DFT results

According to r2SCAN meta-GGA, barium chromium oxide (Ba₂CrO₅) (C2/m) (remark: elastically unstable) has an elastic constant (C46) of -1.4 GPa.
At the r2SCAN+U level, NiO₂F (C222₁) shows an elastic constant (C11) of 141 GPa, an elastic constant (C12) of 15.9 GPa, an elastic constant (C13) of 64.3 GPa, an elastic constant (C22) of 289 GPa, an elastic constant (C23) of 58.7 GPa and an elastic constant (C33) of 171 GPa.
According to r2SCAN meta-GGA, Fe2P3S (Pm) has an elastic constant (C44) of 114 GPa, an elastic constant (C55) of 182 GPa, an elastic constant (C66) of 187 GPa, an elastic constant (C15) of 5.1 GPa, an elastic constant (C25) of 3.5 GPa and an elastic constant (C35) of -5.7 GPa.
At the r2SCAN meta-GGA level, intermetallic Sc₄Rh₂PdAu (R3̄m) shows an elastic constant (C11) of 188 GPa, an elastic constant (C12) of 108 GPa, an elastic constant (C13) of 101 GPa, an elastic constant (C33) of 193 GPa, an elastic constant (C44) of 36.2 GPa and an elastic constant (C14) of -7.9 GPa.
According to r2SCAN+rVV10, Sc(IO₃)₃ (scandium iodate) (R3̄) has an elastic constant (C15) of 13.7 GPa.
According to r2SCAN meta-GGA, Mg₃CaSiN₄ (I4₁/a) has an elastic constant (C11) of 223 GPa, an elastic constant (C12) of 81.9 GPa, an elastic constant (C13) of 80.2 GPa, an elastic constant (C33) of 234 GPa, an elastic constant (C44) of 69.7 GPa and an elastic constant (C66) of 102 GPa.
At the r2SCAN+rVV10 level, C₁₄H₁₅BrO (P2₁) shows an elastic constant (C46) of -0.4 GPa.
At the r2SCAN meta-GGA level, RuCuLaBaO₆ (P1) shows an elastic constant (C44) of 60.5 GPa, an elastic constant (C55) of 48.0 GPa, an elastic constant (C66) of 61.3 GPa, an elastic constant (C14) of -0.1 GPa, an elastic constant (C15) of -15.2 GPa and an elastic constant (C16) of 0.0 GPa.
According to r2SCAN meta-GGA, LaGaTeO6 (P-31c) has an elastic constant (C11) of 263 GPa, an elastic constant (C12) of 124 GPa, an elastic constant (C13) of 94.2 GPa, an elastic constant (C33) of 189 GPa, an elastic constant (C44) of 60.6 GPa and an elastic constant (C15) of 27.4 GPa.
At the r2SCAN+rVV10 level, Mn(C3H6O)2(SCN)2 (P-1) shows an elastic constant (C44) of 3.3 GPa, an elastic constant (C55) of 5.5 GPa, an elastic constant (C66) of 4.3 GPa, an elastic constant (C14) of 0.7 GPa, an elastic constant (C15) of -2.0 GPa and an elastic constant (C16) of -2.9 GPa.
At the r2SCAN meta-GGA level, strontium magnesium rhodium arsenide (Sr₂MgRh₃As₄) (P4̄m2) shows an elastic constant (C11) of 153 GPa, an elastic constant (C12) of 62.6 GPa, an elastic constant (C13) of 76.2 GPa, an elastic constant (C33) of 145 GPa, an elastic constant (C44) of 48.7 GPa and an elastic constant (C66) of 27.0 GPa.
According to r2SCAN meta-GGA, La6Mg23Ir (Fm-3m) has an elastic constant (C11) of 58.1 GPa, an elastic constant (C12) of 29.7 GPa and an elastic constant (C44) of 27.1 GPa.
At the r2SCAN meta-GGA level, erbium gallium sulfide (Er₃GaS₆) (Cmc2₁) shows an elastic constant (C44) of 26.8 GPa, an elastic constant (C55) of 29.2 GPa and an elastic constant (C66) of 25.9 GPa.
According to r2SCAN+rVV10, barium calcium lanthanum telluride (Ba₃CaLa₂Te₆) (C2/m) has an elastic constant (C46) of 16.1 GPa.
At the r2SCAN meta-GGA level, AgCrZrSe4 (Imma) shows an elastic constant (C44) of 24.1 GPa, an elastic constant (C55) of 27.9 GPa and an elastic constant (C66) of 13.0 GPa.
According to r2SCAN meta-GGA, calcium gold arsenide (Ca₂AuAs) (Fm3̄m) has an elastic constant (C11) of 128 GPa, an elastic constant (C12) of 20.0 GPa and an elastic constant (C44) of 23.7 GPa.